Calculated properties

| formula | case | method | remark | result |
|---|---|---|---|---|
| amorphous TiO2 surface bearing 4.1 OH groups per nm² | reaction O-[C3H9Si]* + MoCl5 → O-MoCl4* + [C3H9Si]Cl at a full inhibitor layer of (dimethylamino)trimethylsilane (bound by SiMe3(NMe2) + H* → SiC3H9* + C2H7N; 3.4 per nm²), less one molecule per cell,, 1.46 nm² cell, gas at 10 Pa | transition-state theory on optB88-vdW//r²SCAN+rVV10 | not checked against measurements; from a constrained structure, not a true saddle; one patch of a glass that a learned potential made; the separated products may be too high; the true top may be higher; with estimated vibrations | log10(r_net / s⁻¹) per site at 250 °C, competing reactions neglected 4.1; log10(r_net / s⁻¹) per site at 400 °C, competing reactions neglected 3.8; log10(r_net / s⁻¹) per site at 550 °C, competing reactions neglected 3.1 |
| clean Ru(0001) | reaction Ru(tmm)(CO)3 → C7H5O3Ru* + H* (by C-H scission; Ru(tmm)(CO)3 = tricarbonyl(trimethylenemethane)ruthenium) at a full inhibitor layer of trimethylamine (bound by NMe3 → C3H8N* + ½ H2; 3.2 per nm²), 1.57 nm² cell, gas at 10 Pa | transition-state theory on r²SCAN+rVV10 | not checked against measurements; assumes that the H is carried off; with estimated vibrations | log10(r_net / s⁻¹) per site at 150 °C, competing reactions neglected -6.7; log10(r_net / s⁻¹) per site at 250 °C, competing reactions neglected -5.7; log10(r_net / s⁻¹) per site at 350 °C, competing reactions neglected -4.9 |
| clean Mo(110) | reaction MoCl5 → MoCl4* + Cl* at a full inhibitor layer of 1-hexyne (bound by BuCCH → C6H9* + ½ H2; 5.9 per nm²), 1.54 nm² cell, gas at 10 Pa | transition-state theory on optB88-vdW//r²SCAN+rVV10 | not checked against measurements; a structure isn't fully relaxed; from a constrained structure, not a true saddle; the adsorbed precursor is ionized, so this holds only at about one per cell; the final products' energy is unknown; the top may be a constrained point on the way into the layer; with estimated vibrations | log10(r_net / s⁻¹) per site at 250 °C, competing reactions neglected -27.9; log10(r_net / s⁻¹) per site at 400 °C, competing reactions neglected -22.0; log10(r_net / s⁻¹) per site at 550 °C, competing reactions neglected -18.1 |
| F-terminated amorphous SiO2 (4.1 F nm⁻²) | reaction F* + BuSH → SBu* + HF (BuSH = butanethiol), 1.45 nm² cell, gas at 10 Pa | transition-state theory on ωB97M-V//r²SCAN+rVV10 | r2SCAN+rVV10 missed its lab check on sticking probabilities; one patch of a glass that a learned potential made; the slab has a lower form; with estimated vibrations | log10(r_net / s⁻¹) per site at 150 °C, competing reactions neglected -16.3; log10(r_net / s⁻¹) per site at 250 °C, competing reactions neglected -13.3; log10(r_net / s⁻¹) per site at 350 °C, competing reactions neglected -11.2; log10(r_net / s⁻¹) per site at 450 °C, competing reactions neglected -9.7 |
| amorphous Si3N4 surface with 4.3 NH2 nm⁻² and 4.3 NH nm⁻² | reaction SiMe3(NHSiMe3) → hmds* + H* (by N-H scission, opening one of the surface's Si-N bonds; SiMe3(NHSiMe3) = hexamethyldisilazane), 1.16 nm² cell, gas at 10 Pa | transition-state theory on optB88-vdW//r²SCAN+rVV10 | r2SCAN+rVV10 missed its lab check on sticking probabilities; its edge-sharing tetrahedra may be unusually reactive; one patch of a glass that a learned potential made; the product can fall back, so it assumes a further step that takes 1 s; the saddle covers only part of the step; the slab has a lower form; with estimated vibrations | log10(r_net / s⁻¹) per site at 150 °C, competing reactions neglected -16.8; log10(r_net / s⁻¹) per site at 250 °C, competing reactions neglected -15.8; log10(r_net / s⁻¹) per site at 350 °C, competing reactions neglected -16.0; log10(r_net / s⁻¹) per site at 450 °C, competing reactions neglected -16.2 |
| bare W(110) | reaction MoCl5 → MoCl4* + Cl* at a full inhibitor layer of trimethylamine (bound by NMe3 → C3H8N* + ½ H2; 3.4 per nm²), less one molecule per cell,, 1.48 nm² cell, gas at 10 Pa | transition-state theory on r²SCAN+rVV10 | not checked against measurements; an unconfirmed saddle; other bonds change too; with estimated vibrations | log10(r_net / s⁻¹) per site at 250 °C, competing reactions neglected 4.1; log10(r_net / s⁻¹) per site at 400 °C, competing reactions neglected 4.1; log10(r_net / s⁻¹) per site at 550 °C, competing reactions neglected 4.0 |
| a-WO3 surface (4.1 OH nm⁻²) representing the native oxide of tungsten | reaction O-H* + MoCl5 → O-MoCl4* + HCl, 1.46 nm² cell, gas at 10 Pa | transition-state theory on rev-vdW-DF2//r²SCAN+rVV10 | this method missed its lab check on sticking probabilities; a lower path may exist; one patch of a glass that a learned potential made | log10(r_net / s⁻¹) per site at 150 °C, competing reactions neglected -0.3; log10(r_net / s⁻¹) per site at 250 °C, competing reactions neglected -0.1; log10(r_net / s⁻¹) per site at 350 °C, competing reactions neglected -0.1; log10(r_net / s⁻¹) per site at 450 °C, competing reactions neglected -0.1 |
| AlN(0001) with a mixed 3:1 NH2:NH3 termination, one group on every top Al atom | reaction N-H* + Hf(OtBu)4 → N-Hf(OtBu)3* + tBuOH (Hf(OtBu)4 = tetrakis(tert-butoxo)hafnium), 1.00 nm² cell, gas at 10 Pa | transition-state theory on HSE06-D3(BJ)//r²SCAN+rVV10 | r2SCAN+rVV10 missed its lab check on sticking probabilities; crowded by its periodic images; the polar slab has an unscreened field | log10(r_net / s⁻¹) per site at 150 °C, competing reactions neglected -7.9; log10(r_net / s⁻¹) per site at 250 °C, competing reactions neglected -7.8; log10(r_net / s⁻¹) per site at 350 °C, competing reactions neglected -7.8; log10(r_net / s⁻¹) per site at 450 °C, competing reactions neglected -7.7 |